Computed values

When IrAl (CsCl prototype), Σ3 (112)[1-10] symmetric tilt grain boundary, Cu on Ir site (one solute atom per 0.88 nm²) is calculated with RPBE (remark: not checked against measurements), the segregation energy at the most stable site, relative to a substitutional site in bulk IrAl (negative = favorable segregation) is -0.47 eV. We ran r2SCAN + SOC + Boltzmann transport with a constant mean free path on Li2Ca2Ta3O10 (space group I4/mmm) (r2SCAN structure) (remark: the same calculation in r2SCAN missed its lab check; so anisotropic that a polycrystal's value can lie far from the mean; numerically unsure, as it hardly conducts in one direction) and found that its Hall carrier density at 295 K from the absolute value of the average Hall coefficient is 0.294 ×10²² cm⁻³. We ran rev-vdW-DF2 on a single Ga-for-Ni substitution (site depth 3.8 Å) in Ni-terminated δ-Ni2Si(100) (axes b < a < c, Ga relaxes off the site) (remark: this method missed its lab check on pure metals; the clean slab may be magnetic; a host atom moved far off its site) and found that its E_f(Ga_Ni) vs. GaH3(g) − 3/2 H2(g) and FM solid Ni is -0.34 eV. When polar orthorhombic HfO2 (space group 29) with cation-site Sm at 18.8% and compensating O vacancies on 4.69% of the O sublattice (stress-free, one quasi-random Hf26Sm6O61 cell, single domain, axis 1 the long one and 3 along the polarization as counted from fluorite) is calculated with LDA (remark: not checked against measurements; the polar phase is strongly distorted), the elastic modulus C11 is 369 GPa, the elastic modulus C22 is 399 GPa, the elastic modulus C33 is 389 GPa, the elastic modulus C23 is 147 GPa, the elastic modulus C13 is 135 GPa and the elastic modulus C12 is 145 GPa. We ran optB88-vdW//rev-vdW-DF2 on the reaction CF3CO* → CF3* + CO* on Rh(111) precovered with 4.0 I per nm² (1.01 nm² cell) (remark: the same calculation in rev-vdW-DF2 missed its lab check on clean surfaces' barriers) and found that its barrier height from the adsorbed reactant to the transition state is 1.48 eV, its reverse barrier height, Eb,rev, from products at infinite separation on the surface is 2.38 eV and its change in transition-state energy from the clean surface, with both energies relative to the gas is 0.17 eV. We ran r2SCAN on the vacancy–Ga complex (V_Ta–Ga_Ta) in θ-tantalum nitride (in the lowest form on its migration path) (remark: a rival form or path lies close; not checked against measurements) and found that its defect relaxation volume is -3.6 Å3. When Cu on the Ge site (Cu_Ge) in zinc-blende GeSi (in the growth that favours it most, with chemical potentials relative to the elements of -0.1 eV for Cu and 0 eV for Ge) is calculated with r2SCAN with HSE06 band edges (remark: not checked against measurements), the energy of formation for net charge -1 with the electron chemical potential at the VBM is 2.60 eV, the energy of formation for net charge -2 with the electron chemical potential at the VBM is 3.35 eV, the energy of formation for net charge -3 with the electron chemical potential at the VBM is 4.53 eV and the defect formation enthalpy with the Fermi energy at midgap is 2.05 eV. We ran r2SCAN on aluminum substituted for silicon at the (112)[1-10] symmetrical tilt grain boundary in C11b-structured MoSi2 (substituting on the most open Si site, one solute atom per 0.82 nm²) (remark: not checked against measurements) and found that its energy change on moving the solute from a substitutional site in bulk MoSi2 to the segregation site is -0.04 eV. When an N atom (bonded to N and 2 Ti of the surface) of reacted NF3 (split into N (on N and Ti) and 3 × F (on Ti)) on clean TiN(100) surface (coverage 0.86 per nm²) is calculated with r2SCAN+rVV10 (remark: other products may be lower), the N–N bond length to the surface is 1.40 Å, the d(N–Ti_surf) is 1.99 Å and the vertical position with respect to the top non-H surface atom prior to adsorption is 1.1 Å. When gaseous Sc(NCO)3⁻ (doublet, anion of: tris(isocyanato)scandium) is calculated with ωB97X-D3(BJ), the scandium–nitrogen distance (centre to ligand) is 2.103 Å and the bond angle ∠(N–Sc–N) is 120 deg. When MoCl5 adsorbed on a full inhibitor layer of butylphosphonic acid (bound by BuPO3H2 → PC4H10O3* + H*; 3.8 per nm²) on bare C54 TiSi2(001) surface (1.57 nm² cell) is calculated with rev-vdW-DF2//r2SCAN+rVV10 (remark: not checked against measurements; includes a rearrangement of the surface; the adsorbed precursor is ionized, so this holds only at about one per cell; the slab has a lower form), the molecular E_ads, negative for exothermic adsorption is -1.55 eV. When the gas-phase ion-pair formation e⁻ + SiH2(NH2) → SiH(NH2)⁺ + H⁻ + e⁻ is calculated with ωB97M-V//ωB97X-D3(BJ) (remark: not checked against measurements), the 0 K thermochemical threshold energy is 9.76 eV. When the coordination change in water from six-coordinate octahedral [VCl5(H2O)] to five-coordinate trigonal bipyramidal [VCl5] (both in the singlet state) (balanced by liquid water) is calculated with PBE0-D3(BJ)/SMD//B3LYP-D4 with no outer waters (remark: not checked against measurements), the standard ΔG at 25 °C is 13.7 kJ/mol. When the gas-phase abstraction SiH2Cl2 + O → SiHCl2 + OH is calculated with r2SCAN-D4//ωB97X-D3(BJ), the enthalpy change of the reaction at 298 K is -70.7 kJ/mol. When one Au atom on free-standing monolayer 1H-MoS2 with one S vacancy in the upper face, at 6% biaxial tension is calculated with HSE06+rVV10 on r2SCAN+rVV10 geometries (remark: the same calculation in r2SCAN+rVV10 missed its lab check), the binding energy at the global-minimum site with respect to the free atom, positive if bound is 3.57 eV and the ΔE_min (ref. adatom on pristine sheet) is -2.47 eV. When the reaction of NiCl2 with HCOOH to form Ni(HCOO)Cl and HCl in the gas phase is calculated with transition-state theory with Eckart tunneling on ωB97M-V//ωB97X-D3(BJ) (remark: this method missed its lab check on rates; overstated, as the saddle lies below the reactants), the log₁₀ of the rate coefficient in cm³ molecule⁻¹ s⁻¹ at 100 °C in the high-pressure limit is -10.8, the log₁₀ of the rate coefficient in cm³ molecule⁻¹ s⁻¹ at 200 °C in the high-pressure limit is -11.3, the log₁₀ of the rate coefficient in cm³ molecule⁻¹ s⁻¹ at 300 °C in the high-pressure limit is -11.6 and the log₁₀ of the rate coefficient in cm³ molecule⁻¹ s⁻¹ at 400 °C in the high-pressure limit is -11.8.